Calculated properties

Compound & Space group & Theory & Small-sphere absorption in water over the 400–700 nm range [μm²/μm³] & Small-sphere absorption in water over the 700–1350 nm range [μm²/μm³] \\
\hline
Ba$_2$ZnAl$_4$Ge$_3$ & P$\bar{4}$m2 & r²SCAN & 13 & 4.5 \\
La$_2$Ru$_2$Al & Immm & r²SCAN & 11 & 5.1 \\
Nb6IrPt & Pm-3 & r²SCAN & 9.4 & 2.9 \\
SrPdAs & I4$_1$md & r²SCAN & 22 & 13 \\